First-principles data

Q: What does r²SCAN give for tetragonal Sn2PaO4Cl (space group P4/mmm, No. 123)?
A: The theoretical density is 7.19 g/cm³, the formation energy with respect to competing phases is -1 meV per atom and the cohesive energy Ec is 5.62 eV atom⁻¹.